formula  space group  system  functional  remark  result
TiN  I4/mmm  -  vdW-DF-cx  -  DOS near E_F (about ±0.4 eV) 0.424 states/eV per atom
ordered W₀.₅Mo₀.₅Si₂(010)  Cmmm, no. 65  d_slab = 11.7 Å  RPBE  -  DOS near E_F (about ±0.2 eV) 0.368 states/eV per atom
BiSbSe₂Te  -  free-standing 2D crystal  PBE+D3(BJ)  -  IP 5.62 eV
NiRuAl2  P4/mmm  -  PET-OMat-S (machine-learned potential)  doubtful: the cell and its end members may not have kept one structure  ΔE_mix vs. Pm-3m RuAl and Pm-3m NiAl -79.73 meV atom⁻¹